Computed values

Sr2MgTeO6 (space group C2/m) by r2SCAN+rVV10 → calculated density 5.70 g/cc, E_compound − E_competing phases -73 meV atom⁻¹, cohesive energy 5.16 eV atom⁻¹
RbOH (space group P2₁/m, #11) by diffusion Monte Carlo on cohesion (with LDA's fixed nodes, against r2SCAN) → diffusion Monte Carlo correction to the cohesive energy 0.02 eV atom⁻¹
Th₃CoSi₂ (space group Pnma, #62) by r²SCAN → average volume per atom 23.5 Å³ per atom
PdSe₂I (space group Pmma, #51), (100)-oriented surface by r2SCAN+rVV10 → work function φ 5.48 eV
ZrTaN (space group P4/nmm, #129) by r²SCAN → total magnetic moment per atom 0.00 μB/atom
ScV₃O₉ (space group C2/c, #15) by r²SCAN → total magnetic moment per atom 0.00 μB/atom
Fe₅Si₃ (space group R3̄m, #166) by r²SCAN → total magnetic moment per atom 0.00 μB/atom; vs experiment: Fe5Si3 (D8_8 (Mn5Si3 type), P63/mcm): saturation moment per atom 0.606 μB (0 K)
CrP₃O₉ (space group Cc, #9) by HSE06 → theoretical VBM–CBM gap 5.14 eV
TiNb3S6 (space group P6322) by r2SCAN+rVV10 → average volume per atom 18.0 Å³ per atom
Cd₂Pb₂As₃P (space group C2, #5) by r2SCAN+rVV10 → ΔHf -0.01 eV atom⁻¹
ZrCuSn (space group Pnma), (101) surface by r²SCAN → work function φ 4.38 eV
MnFe₄ (space group Fmmm, #69) by r²SCAN → max. atomic moment 3.25 μB, magnetisation μ0M 0.00 T, abs(P(EF)) 0.00 %, E(lowest non-FM order) − E(FM) -9 meV per magnetic atom
BiTiRuO₆ (space group P312, #149) by r2SCAN+DMFT at 600 K → relative DMFT spectral weight of the magnetic ions at the poorer gap edge (taken as 0 for no gap or a gap set by a wide band) 45 %
Ca₇Ge₃N₂ (space group I4/mmm, #139), (001)-oriented surface by r²SCAN → work function φ 3.33 eV
C₁₃H₇NF₄ (space group P1̄, #2) by HSE06+D3 → theoretical VBM–CBM gap 3.35 eV
Ag6AlF12 (space group R-3) by r²SCAN → average volume per atom 13.9 Å³ per atom
DyMn6Sn6 (space group P6/mmm) by r²SCAN → calculated density 7.98 g/cc, E_compound − E_competing phases 4 meV atom⁻¹, N(EF) 0.53 per eV per atom
AlNb₃O₉ (space group P6̄c2, #188) by r²SCAN → average volume per atom 19.4 Å³ per atom
Ti5Te8 (space group C2/m) by r²SCAN → max. atomic moment 0.70 μB, magnetisation μ0M 0.00 T, abs(P(EF)) 0.00 %, E(lowest non-FM order) − E(FM) -6 meV per magnetic atom
KNaSe3 (space group Cmc21), (010) surface by r²SCAN → ionisation energy 3.58 eV
Ag2HgSiTe3Se (space group Cm) by r2SCAN+rVV10 → modulus of rigidity 11 GPa, Young's modulus 31 GPa
La₃Ge₂Si₂ (space group C2/m, #12), compare: mixture by RPBE against the same mixture relaxed again → RPBE energy relative to the mixture of competing phases 2 meV atom⁻¹
NaAsTe₂ (space group C2, #5) by r2SCAN+rVV10 → ΔHf -0.42 eV atom⁻¹
Co₄Pd₃ (space group I4/mmm, #139) by r²SCAN → average volume per atom 12.7 Å³ per atom
Na₃BiO₄ (space group P2/c, #13), (101̄)-oriented surface by r²SCAN → E_surf 0.61 J m-2
half-Heusler NaCdAs by HSE06 → theoretical VBM–CBM gap 0.21 eV
Mn₃TeO₆ (space group R3̄, #148) by a test of r2SCAN+U's magnetic order (no splitting calculated) (remark: not an altermagnet) → mean AM spin splitting at the HSE06 level 0.000 eV
Ca₃AsN (space group Pm3̄m, #221) by the RPA on formation and cohesion (on r2SCAN's orbitals) (remark: from grey As) → formation energy in the random phase approximation -1.18 eV atom⁻¹
Al2CS (space group R-3m) by r2SCAN+rVV10 → calculated density 2.63 g/cc, E_compound − E_competing phases 7 meV atom⁻¹, cohesive energy 5.29 eV atom⁻¹
HoTa7O19 (space group P-6c2) by HSE06 (remark: 4f levels left out) → theoretical minimum direct energy gap 4.84 eV, theoretical band gap in the presence of spin-orbit coupling 4.64 eV
Bi₂MgTe₄ (space group R3̄m, #166) by r2SCAN+rVV10 → calculated density 6.94 g/cc, E_compound − E_competing phases 9 meV atom⁻¹, cohesive energy 2.89 eV atom⁻¹
CuCd₂GaTe₄ (space group I4̄2m, #121) by AFQMC on cohesion (with the RPA's size correction) → auxiliary-field QMC cohesive energy E_coh 2.72 eV atom⁻¹, fraction of the cohesive energy due to electron correlation 49 %